DFT results

monoclinic MgCdZn4O6 (Pm, monoclinic), neutral V_O (site 5 of 6), 24-atom cell, from the pure elements / DFT (PBEsol) / defect formation enthalpy ΔH_f: 4.3 eV
Hf7TiC8 (P4/mmm), neutral C vacancy (site 2 of 4), 32-atom cell, from the pure elements / DFT (PBEsol) / defect formation enthalpy ΔH_f: 1.5 eV
monoclinic CsLiHgSe2 (C2/m, monoclinic), neutral Cs_i, 30-atom cell, from the pure elements / DFT (PBEsol) / defect formation enthalpy ΔH_f: 1.5 eV
monoclinic AuCu4 (C2/m, monoclinic), neutral V_Au, 30-atom cell, Au-rich / r2SCAN meta-GGA / defect formation enthalpy ΔH_f: 1.5 eV
rhombohedral Ca3La2 (R-3m, rhombohedral), neutral V_Ca (next to 9 Ca and 3 La), 35-atom cell, Ca-rich / DFT (PBEsol) / defect formation enthalpy ΔH_f: 1.2 eV
rhombohedral CuZn2GaSe4 (R3m, rhombohedral), neutral V_Se (next to 1 Ga and 3 Zn), 32-atom cell, from the pure elements / HSE06 hybrid DFT (remark: doubtful: it includes the strain energy of another functional's geometry) / defect formation enthalpy ΔH_f: 2.5 eV
Pb7SnSe8 (P-1), neutral Sn-on-Se antisite (site 4 of 4), 32-atom cell, from the pure elements / r2SCAN+SOC (remark: doubtful: it includes the strain energy of another functional's geometry) / defect formation enthalpy ΔH_f: 2.4 eV
monoclinic InGa5As3Sb3 (Pm, monoclinic), neutral V_Sb (next to 4 Ga), 24-atom cell, from the pure elements / SevenNet-0 (machine-learned potential) / defect formation enthalpy ΔH_f: 1.9 eV
monoclinic Mg3Cd3S4Te2 (Cm, monoclinic), neutral Mg_i, 36-atom cell, from the pure elements / MS0 (remark: doubtful: it includes the strain energy of another functional's geometry) / defect formation enthalpy ΔH_f: 1.0 eV
orthorhombic B6N5P (Pmm2, orthorhombic), neutral V_B (site 2 of 4), 48-atom cell, from the pure elements / HSE06 hybrid DFT (remark: doubtful: it includes the strain energy of another functional's geometry) / defect formation enthalpy ΔH_f: 6.1 eV
tetragonal Sr2AuSb (P4/mmm, tetragonal), neutral Au_i, 32-atom cell, from the pure elements / MACE-MPA-0 (machine-learned potential) / defect formation enthalpy ΔH_f: 0.1 eV
rhombohedral In3AlNP3 (R3m, rhombohedral), neutral V_Al (site 2 of 2), 48-atom cell, from the pure elements / DFT-LDA (remark: doubtful: it includes the strain energy of another functional's geometry) / defect formation enthalpy ΔH_f: 3.4 eV
trigonal ZrPd2P2 (P-3m1, trigonal), neutral P_Pd, 30-atom cell, from the pure elements / r2SCAN meta-GGA / defect formation enthalpy ΔH_f: 2.0 eV
Ga6AlAs4Sb3 (Cm), neutral As vacancy (site 1 of 4), 42-atom cell, from the pure elements / DFT-LDA (remark: doubtful: it includes the strain energy of another functional's geometry) / defect formation enthalpy ΔH_f: 2.8 eV
Y2ScNiCu2Al3 (Amm2), neutral Sc-on-Y antisite, 36-atom cell, from the pure elements / r2SCAN+rVV10+SOC (remark: doubtful: it includes the strain energy of another functional's geometry) / defect formation enthalpy ΔH_f: 0.0 eV
triclinic CuGaCl2I2 (P1, triclinic), neutral V_I (site 2 of 2), 36-atom cell, from the pure elements / r2SCAN meta-GGA / defect formation enthalpy ΔH_f: 2.3 eV
monoclinic Nb4VSi3 (C2/c, monoclinic), neutral Vac_V, 32-atom cell, from the pure elements / DFT (PBEsol) / defect formation enthalpy ΔH_f: 3.1 eV
tetragonal KMnCl3 (I4/mcm, tetragonal), neutral V_Cl (2-fold site), 30-atom cell, from the pure elements / SevenNet-0 (machine-learned potential) / defect formation enthalpy ΔH_f: 2.1 eV
rhombohedral CaMg2LaAg4 (R-3m, rhombohedral), neutral V_Ag (14-fold site), 32-atom cell, from the pure elements / vdW-DF2 (remark: doubtful: it includes the strain energy of another functional's geometry) / defect formation enthalpy ΔH_f: 0.6 eV
monoclinic Na2GeHfSe4 (P2/m, monoclinic), neutral V_Na (site 2 of 2), 32-atom cell, from the pure elements / HSE06 hybrid DFT (remark: doubtful: it includes the strain energy of another functional's geometry) / defect formation enthalpy ΔH_f: 2.1 eV
trigonal AgTlRhF6 (P312, trigonal), neutral Tl_i, 27-atom cell, from the pure elements / r2SCAN meta-GGA / defect formation enthalpy ΔH_f: -2.3 eV
triclinic ordered InP0.5Sb0.5 (P1, triclinic), neutral P_Sb (site 2 of 2), 36-atom cell, from the pure elements / MACE-MPA-0 (machine-learned potential) / defect formation enthalpy ΔH_f: -0.1 eV
Pd2AgSn (P4/mmm), neutral Pd-on-Sn antisite, 32-atom cell, from the pure elements / optB88-vdW (remark: doubtful: it includes the strain energy of another functional's geometry) / defect formation enthalpy ΔH_f: -0.7 eV
orthorhombic Y4IrTe3 (Cmmm, orthorhombic), neutral Y_Te (site 1 of 2), 32-atom cell, from the pure elements / r2SCAN+SOC (remark: doubtful: it includes the strain energy of another functional's geometry) / defect formation enthalpy ΔH_f: 5.4 eV